First-principles data

At the PET-OMat-S (machine-learned potential) level, Fe2PtNi5 (space group Pmmm, no. 47) ((001) plane strained biaxially by -3%, remaining dimensions unchanged) shows a strain-induced change in total energy of 20.61 meV per atom and an average in-plane stress (σxx + σyy)/2 (tensile > 0) of -10.55 GPa. According to EAM (force field), ordered W0.125Mo0.875 (space group P2/m, no. 10) (+2.4% [001]/[010] shear strain) has a strain-induced change in total energy of 3.473 meV per atom and a shear stress component of 2.957 GPa. At the PET-OMat-S (machine-learned potential) level, Sn2Si4C3Ge3 (space group Cm, no. 8) (under biaxial strain of -1.2% in the (010) plane) shows a strain-induced change in total energy of 2.756 meV per atom and an average in-plane stress (σxx + σyy)/2 (tensile > 0) of -2.312 GPa. At the rigid-ion Morse (force field) level, CaMnO2 (space group C2/m, no. 12) ((001) plane strained biaxially by -2.4%, remaining dimensions unchanged) shows a strain-induced change in total energy of 13.07 meV per atom and an average in-plane stress (σxx + σyy)/2 (tensile > 0) of -7.511 GPa.